Calculated properties

According to GGA-PBEsol, the (010) surface of ScNiGa₂ (#63) (4.7 Å thin film) has a specific surface energy of 1.54 J/m^2. According to SCAN+rVV10, the (110) surface of Sr₅MgIn₄ (#123) (5.7 Å thin film) (remark: doubtful: it includes the strain energy of another functional's geometry) has a specific surface energy of 0.65 J/m^2. According to AM05, the (100) surface of RhCo₂ (#129) (6.5 Å thin film) (remark: doubtful: it includes the strain energy of another functional's geometry) has a specific surface energy of 2.92 J/m^2. According to GGA-PBEsol, the (100) surface of Ti₆MoCu (#139) (4.3 Å thin film) has a specific surface energy of 1.94 J/m^2.